Computed values

According to r2SCAN, the GaAlNAs (112̄0) surface in P3m1 (7.0 Å slab) has a conduction band minimum below the vacuum level of 3.8 eV.
At the PET-OMat-S (machine-learned potential) level, the CaGeSi (112̄0) surface in R3m (7.8 Å slab) shows a γ_surf of 0.9 J/m².
According to SevenNet-0 (machine-learned potential), HfSn3O8 in P-42m has an enthalpy of formation of -2.0 eV atom⁻¹.
According to LDA, a 2D slab of PbSnO₂ in P4/nmm (layer count 4) has an ionization potential (IP) of 5.0 eV.
At the EAM (force field) level, NiAgAl2 in R-3m (remark: doubtful: it relaxed to a cell whose proportions differ from the given one's by over 8%) shows an elastic modulus C44 of 27.50 GPa, a Poisson's ratio (Hill) of 0.352, a longitudinal sound velocity v_l (polycrystalline) of 5.032 km s⁻¹, a S-wave velocity of the polycrystalline material of 2.404 km s⁻¹ and a Θ_D (elastic) of 322.9 K.
According to PBEsol, the V_Ni× defect in KNi₂In₉ in P6/mmm (pure-element reservoirs, 24-atom supercell) has a defect formation enthalpy ΔH_f of 0.8 eV.
According to PBE, the AuAsTe₂ (112̄0) surface in P3m1 (9.4 Å slab) (remark: doubtful) has an electronic DOS in a window of about ±0.2 eV centered on the Fermi energy of 0.131 states/eV per atom.
At the PBE level, PdNiGe₂ in P2₁/m shows an electronic DOS in a window of about ±0.2 eV centered on the Fermi energy of 0.316 states/eV per atom.
According to r2SCAN, a (110) film of InSb (about 9 Å thick, with As for the outermost Sb) has a calculated energy gap of 0.9 eV.
At the LDA level, the zinc blende ZnSe (110) surface in F4̄3m (6.1 Å slab) (remark: doubtful: it includes the strain energy of another functional's geometry) shows a γ_surf of 0.5 J/m². Experiment gives the (110) surface of ZnSe (F-43m) a surface energy of 0.6 J/m² ((110) face, fracture energy, fracture experiments).
At the r2SCAN level, the Oᵢ× defect in Ta₄C₃ in R3m (periodic cell with 28 atoms) shows a largest displacement magnitude among host-lattice atoms of 0.069 Å.
According to PBE, the (11-20) surface of MgZnTe2 in P3m1 (8.8 Å film) has a conduction band minimum below the vacuum level of 3.3 eV.
At the PBE level, the (0001) surface of D019 WCo3 in P63/mmc (4.1 Å film) shows a γ_surf of 2.6 J/m².
At the r2SCAN level, the ordered Cd₀.₅Hg₀.₅S (100) surface in Pca2₁ (7.2 Å slab) shows a conduction band minimum below the vacuum level of 4.4 eV.
At the LDA level, PtPdNi₂Si₂Ge₂ in Pm shows an electronic DOS in a window of about ±0.4 eV centered on the Fermi energy of 0.269 states/eV per atom.
At the PBE+D3(BJ) level, BiSb₃Se₃Te₃ in Cm shows an enthalpy of formation of -0.2 eV atom⁻¹.